A (100) slab of orthorhombic ThRhC2 (Amm2) was studied in DFT-r2SCAN, where its surface energy γ equals 1.81 J/m2.

Within HSE06, with the vacuum from r2SCAN+rVV10, the (010) surface of Cu2SiSe3 (Cc) is found to have a HSE06 ionization potential of 5.53 eV and a HSE06 electron affinity of the most stable surface of 4.08 eV.

A (110) slab of cubic WGa4 (Im-3m) was studied in DFT-r2SCAN, where its workfunction equals 4.57 eV.

trigonal LiAl3Ti2O9 (P3) was studied in DFT-r2SCAN, where its total magnetic moment per atom equals 0.00 μB/atom.

A (100) slab of monoclinic RbSiHSe (C2/m) was studied in r2SCAN+rVV10, where its surface energy γ equals 0.24 J/m2.

Within DFT-r2SCAN, alpha-quartz SiO2 (P3121) is found to have a total magnetic moment per atom of 0.00 μB/atom.

Within DFT-r2SCAN, a (10-12) slab of hexagonal Hf4CS (P6_3/mmc) is found to have a workfunction of 3.75 eV.

EuScSb (I4/mmm) was studied in DFT-r2SCAN, where its total magnetic moment per atom equals 2.69 μB/atom.

trigonal CsPd3Te2 (P-3m1) was studied in r2SCAN+rVV10, where its ΔH_f equals -0.51 eV per atom.

Within DFT-r2SCAN, trigonal Th(HPO3)2 (P-3m1) is found to have an optical dielectric constant calculated with r2SCAN of 2.83.

Within DFT-r2SCAN, Pr2Co2B2Br (I4/mmm) (remark: 4f moments left out) is found to have a total magnetic moment per atom of 0.00 μB/atom.

Within r2SCAN+rVV10, a (0001) slab of rhombohedral Ta3N4H (R-3m) is found to have a surface energy γ of 0.42 J/m2.

Within our DFT code (LDA), the BO2-terminated Ir/BaZrO3 interface at −2% strain is found to have an equivalent dead-layer thickness of 0.519 Å of SiO₂ and a W_sep of 3.11 J/m2.

Within our DFT code (LDA, rigid bands), Br–Si3–CH3 (n_s = 1.2×10¹³ cm⁻²) is found to have an electric-field-induced band gap shift of 25 meV and a capacitance equivalent thickness of 1.48 nm.

orthorhombic RbCaBi2O6 (Pmc2_1) was studied in DFT-r2SCAN, where its ρ equals 7.14 g/cm3, its E_coh equals 4.05 eV per atom and its density of states at the Fermi energy equals 0.112 per eV per atom.

Within VASP (PBEsol) with Borisov's relation, Sc-doped Al (0.15% Sc, grain size d = 200 nm, Σ5(310) GBs) is found to have a host-metal activation energy in the covered boundary of 0.855 eV, a solute concentration in the bulk of the grains of 0.088 at%, a seg. energy of -0.634 eV and a log10 hours to failure of 1.01.

LaCoCu (P-6m2) was studied in DFT-PBE, where its ΔH_f equals -0.03 eV per atom.

Within r2SCAN+rVV10, a (10-2) slab of monoclinic Ba3PN (P2_1/c) is found to have an ionisation energy of 2.78 eV.

carbon-doped GaAs with a dopant concentration of 10^19.21 cm⁻³, annealed at 550 °C after growth at 950 °C, an anion share of 0.45 and a hydrogen pressure of 10^−1 bar was studied in our DFT code (r2SCAN), where its log10 p (cm^-3) equals 19.18, its acceptor energy level equals 0.0202 eV, its log10 of the compensating charge concentration in cm⁻³ equals 17.54 and its supersaturation expressed as a chemical potential difference equals 1.32 eV.

Within r2SCAN+rVV10, trigonal LiPO3 (P3_1) is found to have a ΔH_f of -2.45 eV per atom. Experimentally, LiPO3 (monoclinic, P2/c) has a formation enthalpy of -1254.8 kJ/mol (298 K).

PbU2O7 (R-3m) was studied in DFT-r2SCAN, where its ρ equals 9.74 g/cm3, its formation energy ΔE_cp relative to the most competing phases equals 44 meV per atom and its E_coh equals 6.22 eV per atom.

Within RPBE, a (111) slab of tetragonal TcAuAl2 (P4/mmm) (remark: on (111), nearest to Al) is found to have a final-state energy E_FS for N2 dissociation (adjacent fragments, RPBE) of 0.17 eV.

Within r2SCAN+rVV10, wolframite-type InVO4 (P2/c) is found to have a total magnetic moment per atom of 0.00 μB/atom.

Within DFT-PBEsol, orthorhombic Ag3SBr (Fmm2) is found to have a cell volume per atom of 21.1 Å3/atom.

hexagonal LaTa3B2 (P6/mmm) was studied in r2SCAN+rVV10, where its ρ equals 11.74 g/cm3, its formation energy ΔE_cp relative to the most competing phases equals 448 meV per atom, its E_coh equals 7.16 eV per atom and its density of states at the Fermi energy equals 0.61 per eV per atom.

Within r2SCAN+rVV10, Tl2Mg2Te3 (R-3m) is found to have a ΔH_f of -0.68 eV per atom.

Within RPBE against the same mixture, monoclinic Nd3CuAl5 (P2/m) (compare: mixture) is found to have a RPBE energy relative to the mixture of competing phases of 16 meV per atom.

AlInAs2 on GaInAs2 at +0.5% strain, cation first was studied in DFT-PBEsol, where its absolute value of the barrier strain equals 0.372 %.

orthorhombic LaWN3 (Pna2_1) was studied in r2SCAN+rVV10, where its cell volume per atom equals 12.8 Å3/atom.

Within DFT-HSE06, RbGeI3 (P212121) is found to have a theoretical electronic band gap of 1.80 eV.

trigonal K3Na(SO4)2 (P-3m1) was studied in DFT-HSE06, where its theoretical electronic band gap equals 7.46 eV.

LiZnVO4 (R-3) was studied in DFT-r2SCAN, where its optical dielectric constant calculated with r2SCAN equals 3.33.